DFT results

According to BLYP, YPdBi2 (P4/nmm) (remark: doubtful: it includes the strain energy of another functional's geometry) has an E_f of -0.47 eV per atom.
At the r2SCAN+rVV10 level, MgNi2Si2 (I4/mmm) shows an E_f of -0.39 eV per atom.
At the PBEsol level, Hf3AlN (Cmcm) shows an E_f of -1.02 eV per atom.
At the LDA level, RuNi2Al3 (P4/mmm) (remark: doubtful: it includes the strain energy of another functional's geometry) shows an E_f of -0.68 eV per atom.
At the HSE06 level, Ni3AuSb8 (R-3) (remark: doubtful: it includes the strain energy of another functional's geometry) shows an E_f of -0.19 eV per atom.
At the r2SCAN+SOC level, Ag9Cu (P2/m) (remark: doubtful: it includes the strain energy of another functional's geometry) shows an E_f of 0.04 eV per atom.
At the r2SCAN level, TaPdZn2 (P4/mmm) shows an E_f of -0.25 eV per atom.
At the LDA level, Ca4Ru4B3C (I4mm) (remark: doubtful: it includes the strain energy of another functional's geometry) shows an E_f of -0.22 eV per atom.
According to PBEsol, ordered Sn0.5Ge0.25Si0.25 (P21/m) has an E_f of 0.07 eV per atom.
At the SevenNet-l3i5 (machine-learned potential) level, SrCuMnSe3 (P21/m) shows an E_f of -0.88 eV per atom.
According to PBEsol, ZrTa3Pt2Ge4 (Cm) has an E_f of -0.47 eV per atom.
At the r2SCAN level, SrEuMg2Bi4 (Cmcm) shows an E_f of -0.72 eV per atom.